HSE06 gives a (100)-oriented cubic ordered Ga0.25Al0.75Sb surface in P-43m, #215 (terminated by half a plane of Al, with 2 Sb beneath, from the bulk band edges) an electron affinity (EA) of 3.58 eV. r2SCAN gives a (10-10)-oriented trigonal La6NiGe2S14 surface in P3, #143 (S-terminated, with S and La beneath, from the bulk band edges) an electron affinity (EA) of 4.23 eV. HSE06 predicts that the (0001) surface of SrZn2As2 in P-3m1 (ending in Zn over As, from the bulk band edges) has an electron affinity (EA) of 3.54 eV. HSE06 predicts that the (110) facet of thoreaulite (SnTa2O6) (terminated by half a plane of O, with Ta, 2 O, Sn, O, O and O beneath, from the bulk band edges) has an electron affinity (EA) of 3.00 eV. r2SCAN+U gives a (0001)-oriented trigonal NiSnTeO6 surface in P-31c, #163 (terminated by half a plane of Sn, with 3 O beneath, from the bulk band edges) an electron affinity (EA) of 5.84 eV. HSE06 predicts that a (110)-oriented cubic ordered ZnTe0.75Se0.25 surface in P-43m, #215 (Zn2TeSe-terminated, with Zn2Te2 beneath, from the bulk band edges) has an electron affinity (EA) of 3.61 eV. r2SCAN gives the (010) facet of monoclinic Cu2VO3(PO4) in Cm, #8 (Cu-terminated, with 2 O beneath, from the bulk band edges) an electron affinity (EA) of 6.22 eV. HSE06 predicts that a (0001)-oriented 1T-HfSe2 surface in P-3m1, #164 (Se-terminated, with Hf beneath, from the bulk band edges) has an electron affinity (EA) of 4.90 eV. HSE06 predicts that a (11-1)-oriented monoclinic MnNb3O6 surface in C2/m, #12 (terminated by 2 O, with O beneath, from the bulk band edges) has an electron affinity (EA) of 3.36 eV. HSE06 gives a (0001)-oriented trigonal AgZnScF6 surface in P-31c, #163 (terminated by half a plane of Ag, with 3 F beneath, from the bulk band edges) an electron affinity (EA) of 2.86 eV. r2SCAN gives the (001) surface of La4Cu3MoO12 in P21/m (ending in O over La2MoO5, from the bulk band edges) an electron affinity (EA) of 4.48 eV. r2SCAN gives a (103)-oriented tetragonal Ag3Ga2AlSe6 surface in I-4, #82 (terminated by 3 Ag, with 3 Se, 3 Ag, 3 Se and GaAl2 beneath, from the bulk band edges) an electron affinity (EA) of 4.46 eV.